## clean Si(100)-p(2×2) with buckled dimers, band of the wag of CH2 bonded to C and N (mixed with the umbrella of CH3 bonded to C; 3 modes per cell) at the reacting site after the step Hf(NEtMe)4 → Hf(NEtMe)3* + NEtMe*, 1.2 nm² surface cell
DFT-PBEsol results
remark: not checked against measurements; the product may have lower forms; rough, from few k-points
sum of the two in-plane components of the infrared intensity per cell: 50 km/mol

## SiO2 (amorphous, surface OH: 4.1 nm⁻²), band of the twist of SiH2 bonded to I and O (one mode per cell) at the reacting site after the step O-H* + SiH2I2 → O-SiH2I* + HI, 1.5 nm² surface cell
DFT-PBEsol results
remark: not checked against measurements; one small patch, and a learned potential made the glass; the product may have lower forms
integrated IR absorption intensity per cell, polarised along the surface normal: 9.1 km/mol